Computed values

TlAlO2 (thallium aluminum oxide) [Ima2, #46] | r2SCAN | E_form: -2.33 eV atom⁻¹
Pd9Tl2Pb intermetallic [I4mm, #107] | r2SCAN | E_form: -0.26 eV atom⁻¹
RbMgCl3 [Pm-3m] | r2SCAN | E_form: -2.23 eV atom⁻¹
RbKSiF6 [F-43m, #216] | r2SCAN | E_form: -3.41 eV atom⁻¹